DFT results

Within rev-vdW-DF2//r2SCAN+rVV10, the reaction [C2H3O2]* + Hf(MeCp)2Me(OMe) → Me* + [C2H3O2]Hf(MeCp)2(OMe)* (Hf(MeCp)2Me(OMe) = methoxo(methyl)bis(methylcyclopentadienyl)hafnium) at a full inhibitor layer of acetic acid (bound by AcOH + OH* → C2H3O2* + H2O; 6.7 per nm²), less one molecule per cell, on amorphous HfO2 with 6.7 OH per 100 Å² of surface (1.19 nm² supercell) (remark: not checked against measurements; one patch of a glass that a learned potential made) is found to have a transition-state energy (relative to the separated reactants) of 1.15 eV, an activation barrier (from the adsorbed state) of 1.84 eV and a reaction energy (from the separated reactants to the adsorbed products) of 0.69 eV.
Within r²SCAN, an O atom (bonded to 2 In and 2 Ga; 2.77 Å from the defect) at an O vacancy holding one H (charge -1; as H on metal; the missing O was bonded to 3 In and 1 Zn; nearest metals Ga at 1.7 Å, In at 1.7 Å, In at 2.5 Å, In at 2.9 Å and Zn at 3.2 Å) in amorphous In-Ga-Zn oxide (In:Ga:Zn = 4:1:1) (remark: not checked against measurements; a learned potential made the glass; metals trap two of the electrons, and in HSE06 such forms are almost never as stable as charge +1; without the cell's charged background, about 0.2 eV higher per unit of positive charge; with the core hole its sign may differ) is found to have an initial-state O 1s binding-energy shift (relative to its element's mean in the defect-free film) of 0.12 eV and an initial-state O 1s binding-energy shift (relative to the same atom without the defect) of -0.05 eV.